Simulation summary

Q: What does r²SCAN+rVV10 give for P4/nmm TaMoN(001) on Fm-3m NbC(100)?
A: The ideal work of separation (W_sep) is 3.73 J m⁻², the minimum interfacial distance is 2.22 Å and the work function difference (TaMoN minus NbC) is -0.841 eV.

Task: estimate the r²SCAN+rVV10 result for Fm-3m CaO(100) on P4/nbm BaAl2Te4(100).
Answer: ideal work of separation (W_sep) 0.238 J m⁻², minimum interfacial distance 3.33 Å and potential step due to the interface dipole -0.118 eV

Task: estimate the r²SCAN+rVV10 result for RhNiTe4 in bilayer form (remark: this method failed a lab check: work of separation).
Answer: work of adhesion (W_ad) 0.734 J m⁻²

Task: estimate the r²SCAN+rVV10 result for monoclinic La2SiO5(10-1) covered by hexagonal La(0001) (remark: this method failed a lab check: work of separation).
Answer: ideal work of separation (W_sep) 1.11 J m⁻²

Q: What does r²SCAN+rVV10 give for tetragonal BPO4(100) covered by tetragonal Ti4O5(100) (remark: this method failed a lab check: work of separation)?
A: The ideal work of separation (W_sep) is 1.80 J m⁻².

Task: estimate the r²SCAN+rVV10 result for cubic RuTe2(110) covered by cubic Ir(110) (remark: this method failed a lab check: work of separation).
Answer: ideal work of separation (W_sep) 2.81 J m⁻²

Task: estimate the r²SCAN+rVV10 result for orthorhombic PtO2(010) covered by orthorhombic Cu2SnTe3(010) (remark: this method failed a lab check: work of separation).
Answer: ideal work of separation (W_sep) 1.30 J m⁻²

Q: What does r²SCAN+rVV10 give for Ru(0001) on top of MoN(10−10)?
A: The separation work is 3.66 J m⁻², the adhesion energy W_ad (capped at twice the metal's surface energy) is 3.66 J m⁻², the equilibrium wetting angle θ_eq is 82.6 deg and the interfacial separation is 1.68 Å.

Q: What does r²SCAN+rVV10 give for Im-3m Li(100) on Pm-3m ZrRu(100), fit 3?
A: The ideal work of separation (W_sep) is 2.47 J m⁻², the minimum interfacial distance is 2.63 Å and the work function difference (Li minus ZrRu) is -1.03 eV.

Q: What does r²SCAN+rVV10 give for P-3m1 CaZn2As2(10-11) on I-42d ZnCN2(110)?
A: The ideal work of separation (W_sep) is 0.560 J m⁻², the minimum interfacial distance is 2.10 Å and the potential step due to the interface dipole is -0.438 eV.

Task: estimate the r²SCAN+rVV10 result for chalcopyrite AgAlTe2(110) covered by tetragonal ZrH2(101), lattice match 2 (remark: this method failed a lab check: work of separation).
Answer: ideal work of separation (W_sep) 0.938 J m⁻²

Task: estimate the r²SCAN+rVV10 result for hexagonal CaAgP(10-10) covered by hexagonal Re(0001) (remark: this method failed a lab check: work of separation).
Answer: ideal work of separation (W_sep) 2.87 J m⁻²

Q: What does r²SCAN+rVV10 give for tetragonal CuGaSe2(101) covered by tetragonal Sr2TiO4(110)?
A: The ideal work of separation (W_sep) is 1.12 J m⁻², the minimum interfacial distance is 1.87 Å and the potential step due to the interface dipole is -1.86 eV.

Task: estimate the r²SCAN+rVV10 result for Fd-3m Si(110) on I41/amd ScVO4(101).
Answer: ideal work of separation (W_sep) 1.04 J m⁻², minimum interfacial distance 1.73 Å and potential step due to the interface dipole 1.29 eV

Task: estimate the r²SCAN+rVV10 result for Ccce AuSn4(010) on I4/mmm Ba2ZrO4(001) (remark: this method failed a lab check: work of separation).
Answer: ideal work of separation (W_sep) 0.701 J m⁻²

Q: What does r²SCAN+rVV10 give for monoclinic Ag2SiS3(001) covered by cubic LaP(100)?
A: The ideal work of separation (W_sep) is 0.942 J m⁻², the minimum interfacial distance is 2.41 Å and the potential step due to the interface dipole is -1.24 eV.